First-principles data

compound	case	theory	share of the mode's kinetic energy (on the defect's H)
MgO	interstitial H (H_i), charge -1, Td symmetry, local vibrational mode: the only one, 3-fold degenerate	r2SCAN	0.97